Simulation summary

| crystal | symmetry | experiment | method | mean lattice thermal conductivity at 300 K [W/(m K)] | mean lattice thermal conductivity at 300 K with a single isotope of each element [W/(m K)] |
|---|---|---|---|---|---|
| HfO2 | Pmn21 | HfO2 (monoclinic, P21/c): thermal conductivity 1.67 W/(m K) (311 K) | PET-OMat-S+D3(BJ) (machine-learned potential) | 11.99 | 12.03 |